We ran DFT-r2SCAN on Sn_Si in zircon-type ZrSiO4 (remark: the spin is unsure; this charge state isn't settled) and found that its local magnetic moment on the Sn atom in charge state +3, within its PAW sphere is 0.00 Bohr magnetons.